First-principles data

According to PBE+U, Fe6Mg4O13 (Fmm2) has a largest on-site spin moment of 4.200 μB.
At the LDA level, cubic InN shows an empirically predicted hardness H_V of 8.460 GPa, an isotropic aggregate V_P of 5.579 km s⁻¹, a polycrystalline shear wave velocity of 2.802 km s⁻¹ and an elastic Debye temperature θ_D of 379.4 K. Experimentally, InN (P63mc) has a Vickers hardness of 11.2 GPa and a Debye temperature of 660 K (calorimetric, fit over narrow temperature range, heat capacity Debye fit).